Calculated properties

Within MACE-MPA-0 (machine-learned potential), Cd6S3Se2Te [P3m1] is found to have a volume per atom of 29 Å³ per atom.